DFT results

Sr2BeSi2O7 (P-42_1m) / DFT (r2SCAN) / hydrostatic piezoelectric charge coefficient: 0.0 pC/N / largest shear component of the piezoelectric tensor dij: 6.9 pC/N / largest squared coupling factor of the thickness-shear mode: 3.8 %
wurtzite-stannite Cu2CdGeS4 (Pmn21) / DFT (r2SCAN) / hydrostatic piezoelectric charge coefficient: 0.6 pC/N / lowest eigenvalue of the piezoelectric strain tensor d_3jk (field along polar axis 3): -2.3 pC/N / largest shear component of the piezoelectric tensor dij: 5.5 pC/N / largest squared coupling factor of the thickness-shear mode: 1.2 %
K2ZnSi2O6 (C222_1) / DFT (r2SCAN) / hydrostatic piezoelectric charge coefficient: 0.0 pC/N / largest shear component of the piezoelectric tensor dij: 6.6 pC/N / largest squared coupling factor of the thickness-shear mode: 1.8 %
La3Ga5ZrO14 (P321) / DFT (r2SCAN) / hydrostatic piezoelectric charge coefficient: 0.0 pC/N / largest shear component of the piezoelectric tensor dij: 5.2 pC/N / largest squared coupling factor of the thickness-shear mode: 0.74 %
MgZn2S3 (Cmc2_1) / DFT (r2SCAN) / hydrostatic piezoelectric charge coefficient: 0.3 pC/N / lowest eigenvalue of the piezoelectric strain tensor d_3jk (field along polar axis 3): -2.42 pC/N / largest shear component of the piezoelectric tensor dij: 6.7 pC/N / largest squared coupling factor of the thickness-shear mode: 2.2 %
wurtz-stannite Li2CdSnS4 / DFT (r2SCAN) / hydrostatic piezoelectric charge coefficient: 0.7 pC/N / lowest eigenvalue of the piezoelectric strain tensor d_3jk (field along polar axis 3): -6.3 pC/N / largest shear component of the piezoelectric tensor dij: 13.1 pC/N / largest squared coupling factor of the thickness-shear mode: 4.6 %
La3Cu3Bi4 (I-43d) / DFT (r2SCAN) / hydrostatic piezoelectric charge coefficient: 0.0 pC/N / largest shear component of the piezoelectric tensor dij: 8.1 pC/N / largest squared coupling factor of the thickness-shear mode: 1.0 %
Ga(IO3)3 (P63) / DFT (r2SCAN) / hydrostatic piezoelectric charge coefficient: 32.39 pC/N / largest shear component of the piezoelectric tensor dij: 39.6 pC/N / largest squared coupling factor of the thickness-shear mode: 31.8 %
BaZnGeSe4 (Ama2) / DFT (r2SCAN) / hydrostatic piezoelectric charge coefficient: 0.1 pC/N / lowest eigenvalue of the piezoelectric strain tensor d_3jk (field along polar axis 3): -3.8 pC/N / largest shear component of the piezoelectric tensor dij: 8.5 pC/N / largest squared coupling factor of the thickness-shear mode: 1.2 %
MgSiAsP (I2_12_12_1) / r2SCAN+rVV10 / hydrostatic piezoelectric charge coefficient: 0.0 pC/N / largest shear component of the piezoelectric tensor dij: 7.3 pC/N / largest squared coupling factor of the thickness-shear mode: 1.1 % / sensor FOM (clamped thin film): 3.0 GV/m
Mg2HgTe3 (Cc) / DFT (r2SCAN) / hydrostatic piezoelectric charge coefficient: 0.1 pC/N / largest shear component of the piezoelectric tensor dij: 5.0 pC/N / largest squared coupling factor of the thickness-shear mode: 0.4 % / sensor FOM (clamped thin film): 1.1 GV/m
Cu2ZnSiS4 (Pmn2_1) / DFT (r2SCAN) / hydrostatic piezoelectric charge coefficient: 0.3 pC/N / lowest eigenvalue of the piezoelectric strain tensor d_3jk (field along polar axis 3): -1.24 pC/N / largest shear component of the piezoelectric tensor dij: 2.7 pC/N / largest squared coupling factor of the thickness-shear mode: 0.5 %
MgCdTe2 (P-4m2) / r2SCAN+rVV10 / hydrostatic piezoelectric charge coefficient: 0.0 pC/N / largest shear component of the piezoelectric tensor dij: 7.1 pC/N / largest squared coupling factor of the thickness-shear mode: 1.1 %
MgZn4O5 (P3m1) / DFT (r2SCAN) / hydrostatic piezoelectric charge coefficient: 0.9 pC/N / lowest eigenvalue of the piezoelectric strain tensor d_3jk (field along polar axis 3): -6.1 pC/N / largest shear component of the piezoelectric tensor dij: 17.5 pC/N / largest squared coupling factor of the thickness-shear mode: 16.7 %
Al2TeS2 (I41md) / r2SCAN+rVV10 / hydrostatic piezoelectric charge coefficient: 1.4 pC/N / lowest eigenvalue of the piezoelectric strain tensor d_3jk (field along polar axis 3): -2.4 pC/N / largest shear component of the piezoelectric tensor dij: 5.4 pC/N / largest squared coupling factor of the thickness-shear mode: 1.1 %
CuZn2InS4 (Pmn2_1) / DFT (r2SCAN) / hydrostatic piezoelectric charge coefficient: 0.7 pC/N / lowest eigenvalue of the piezoelectric strain tensor d_3jk (field along polar axis 3): -2.08 pC/N / largest shear component of the piezoelectric tensor dij: 5.2 pC/N / largest squared coupling factor of the thickness-shear mode: 1.1 %
AgMgGaSe3 (Cm) / r2SCAN+rVV10 / hydrostatic piezoelectric charge coefficient: 0.5 pC/N / largest shear component of the piezoelectric tensor dij: 13.4 pC/N / largest squared coupling factor of the thickness-shear mode: 2.7 % / sensor FOM (clamped thin film): 3.4 GV/m
BaSrLuBiO6 (Pc) / DFT (r2SCAN) / hydrostatic piezoelectric charge coefficient: 0.5 pC/N / largest shear component of the piezoelectric tensor dij: 4.2 pC/N / largest squared coupling factor of the thickness-shear mode: 0.6 % / sensor FOM (clamped thin film): 2.2 GV/m
B3 MgSe / DFT (r2SCAN) / hydrostatic piezoelectric charge coefficient: 0.0 pC/N / largest shear component of the piezoelectric tensor dij: 8.4 pC/N / largest squared coupling factor of the thickness-shear mode: 3.0 % / sensor FOM (clamped thin film): 3.7 GV/m
zinc blende ZnTe / r2SCAN+rVV10 / hydrostatic piezoelectric charge coefficient: 0.0 pC/N / largest shear component of the piezoelectric tensor dij: 1.62 pC/N / largest squared coupling factor of the thickness-shear mode: 0.1 %
wurtsalt ZnZrN2 / DFT (r2SCAN) / hydrostatic piezoelectric charge coefficient: 0.7 pC/N / lowest eigenvalue of the piezoelectric strain tensor d_3jk (field along polar axis 3): -0.42 pC/N / largest shear component of the piezoelectric tensor dij: 23.5 pC/N / largest squared coupling factor of the thickness-shear mode: 8.5 %
Cs2TeS2 (Cmc2_1) / r2SCAN+rVV10 / hydrostatic piezoelectric charge coefficient: 14.9 pC/N / lowest eigenvalue of the piezoelectric strain tensor d_3jk (field along polar axis 3): -3.9 pC/N / largest shear component of the piezoelectric tensor dij: 22.6 pC/N / largest squared coupling factor of the thickness-shear mode: 6.1 %
Mg2SeS (P-4m2) / r2SCAN+rVV10 / hydrostatic piezoelectric charge coefficient: 0.0 pC/N / largest shear component of the piezoelectric tensor dij: 10.1 pC/N / largest squared coupling factor of the thickness-shear mode: 4.8 %
α-BiB3O6 (C2) / DFT (r2SCAN) / hydrostatic piezoelectric charge coefficient: 25.7 pC/N / lowest eigenvalue of the piezoelectric strain tensor d_3jk (field along polar axis 3): -17.5 pC/N / largest shear component of the piezoelectric tensor dij: 48.0 pC/N / largest squared coupling factor of the thickness-shear mode: 32.7 % / sensor FOM (clamped thin film): 11.65 GV/m